{"compound": "Ni4NaO8", "space_group": "C2/m", "method": "r²SCAN", "bulk modulus B0 [GPa]": 147}
{"compound": "hexagonal InFeO3", "space_group": "P6_3/mmc", "method": "r²SCAN", "bulk modulus B0 [GPa]": 187}